{"formula": "MeOH adsorbed on β-Si3N4(0001) with 6.0 NH2 and 6.0 NH per nm²", "case": "associative (non-dissociative) adsorption at 0.67 nm⁻²", "xc": "rev-vdW-DF2//r2SCAN+rVV10", "remark": "not checked against measurements", "adsorption energy (negative if bound) [eV]": -0.49}
{"formula": "SiMe3(OMe) adsorbed on Si(100)-(2×1), with one OH and one H on each dimer, and every OH on the same side of the row", "case": "associative (non-dissociative) adsorption at 0.85 nm⁻²", "xc": "HSE06-D3//r2SCAN+rVV10", "remark": "not checked against measurements", "adsorption energy (negative if bound) [eV]": -0.75}
{"formula": "Si3H8 adsorbed on Si-terminated CoSi2(111) with 16.1 × 10¹⁴ atoms/cm² of predeposited Si", "case": "A = 1.12 nm²", "xc": "optB88-vdW//rev-vdW-DF2", "remark": "the same calculation in rev-vdW-DF2 missed its lab check on clean surfaces", "adsorption energy (negative if bound) [eV]": -0.59, "change in adsorption energy from the clean surface (positive if weaker) [eV]": 0.04}
{"formula": "H2O2 adsorbed on a freestanding MoS2 monolayer with one S vacancy per 16 top-layer S sites", "case": "associative (non-dissociative) adsorption at 0.72 nm⁻²", "xc": "rev-vdW-DF2//r2SCAN+rVV10", "remark": "not checked against measurements; at best metastable, as a reacted form is lower in r2SCAN+rVV10", "adsorption energy (negative if bound) [eV]": -0.25}